[r²SCAN+rVV10] trigonal Ge1 I1 La1 (P-3m1, trigonal): La 5d partial density of states at the Fermi level per eV per La atom = 0.57, La 4f partial density of states at the Fermi level per eV per La atom = 0.13, Ge 4s partial density of states at the Fermi level per eV per Ge atom = 0.034, Ge 4p partial density of states at the Fermi level per eV per Ge atom = 0.27, I 5p partial density of states at the Fermi level per eV per I atom = 0.047
[DFT (r2SCAN)] RbNiIO6 (P312): d_NN(Ni–O) = 1.87 Å, d_NN(I–O) = 1.89 Å, d_NN(Rb–O) = 2.86 Å
[r²SCAN+rVV10] rhombohedral Bi2 In1 Te4 (R-3m, rhombohedral): EFG V_zz (Bi) = -1.04 ×10²¹ V/m², EFG asymmetry parameter η at the Bi site = 0.00, magnitude of C_Q(Bi) = 10.6 MHz, highest-frequency Bi NQR line = 1.77 MHz, EFG V_zz (In) = 0.21 ×10²¹ V/m², EFG asymmetry parameter η at the In site = 0.00
[DFT (r2SCAN)] cubic Nb1 Rh1 Ru1 Sc1 (F-43m, cubic): ε_2 at 3 eV excluding the intraband (Drude) term = 20, ε_2 at 5 eV excluding the intraband (Drude) term = 14